compound & case & functional & remark & on-site magnetic moment of Ag in the 0 charge state, integrated over the PAW sphere [Bohr magnetons] \\
\hline
wurtzite BeO & Ag replacing Be & r2SCAN meta-GGA & the spin is unsure & 0.44 \\